Calculated properties

| Crystal | Case | Method | Remark | Calculated gap of the cell at Γ (in the product) [eV] |
|---|---|---|---|---|
| Hf2Si2O5N2 glass | reaction Si-N + HCl → Si-Cl + H-N of one molecule with one Si-N bond, at one 1.78 Å bond picked for a low product and as typical, with the attacked Si bonded to 3 O and 1 N, and the leaving N to 3 Si at angles of 116° and 120° to the bond | r2SCAN+rVV10 | a learned potential made the glass; the molecule falls apart with no barrier | 3.20 |